Simulation summary

compound	system	functional	remark	C_Q(⁹¹Zr) [MHz]
baddeleyite (ZrO₂)	N_O-Cl_O pair, charge -1, spin 1/2, on the O site with 4 Zr at a mean 2.21 Å and the O site with 3 Zr at a mean 2.09 Å, about C1 symmetry, nucleus: Zr with 7 O at 2.04 to 2.31 Å, 3.27 Å from the atom with the most spin	DD-PBE0 on HSE06 geometries	not checked against measurements	-20.1